MgYAu$_2$Ga$_2$ [#164] was studied in rev-vdW-DF2, where its formation energy equals -0.65 eV atom⁻¹.

Within PET-OMAD-S (machine-learned potential), Cd$_4$Hg$_2$S$_3$Te$_2$Se [#8] is found to have a formation energy of -0.37 eV atom⁻¹.

Ba2AlSi3 [Imm2] was studied in r²SCAN, where its formation energy equals -0.37 eV atom⁻¹.

Ti2AgGa [Fm-3m] was studied in rMS-RPBEl, where its formation energy equals -0.23 eV atom⁻¹.

Sr$_2$Ge$_4$Sb$_3$As [#8] was studied in LDA (remark: doubtful: it includes the strain energy of another functional's geometry), where its formation energy equals -0.33 eV atom⁻¹.

Within r²SCAN, MgBi$_2$O$_4$ [#12] is found to have a formation energy of -1.72 eV atom⁻¹.

Ta$_2$V$_2$C$_3$ [#160] was studied in r2SCAN+rVV10, where its formation energy equals -0.59 eV atom⁻¹.

Within PBEsol, Mn5Ru [Cmmm] (remark: doubtful) is found to have a formation energy of 0.01 eV atom⁻¹.

TiGaSb [#129] was studied in r2SCAN+SOC, where its formation energy equals -0.35 eV atom⁻¹.

Ag2CdSiS2Se2 [Fmm2] was studied in PBEsol+D3(BJ) (remark: doubtful: it includes the strain energy of another functional's geometry), where its formation energy equals -0.33 eV atom⁻¹.

WP4 [C2/m] was studied in PBEsol, where its formation energy equals -0.26 eV atom⁻¹.

Hf$_3$Rh$_3$Ni$_2$B [#189] was studied in WC (remark: doubtful: it includes the strain energy of another functional's geometry), where its formation energy equals -0.80 eV atom⁻¹.

Within r²SCAN, Sr$_4$MgSe$_5$ [#166] is found to have a formation energy of -2.16 eV atom⁻¹.

Within PBEsol+D3(BJ), ordered SrBr$_{0.25}$Cl$_{1.75}$ [#215] (remark: doubtful: it includes the strain energy of another functional's geometry) is found to have a formation energy of -2.66 eV atom⁻¹.

Within SevenNet-l3i5 (machine-learned potential), TiMo$_3$CN$_3$ [#156] is found to have a formation energy of -0.62 eV atom⁻¹.

Within HSE06, Ba$_2$LaTaO$_6$ [#148] is found to have a formation energy of -3.19 eV atom⁻¹.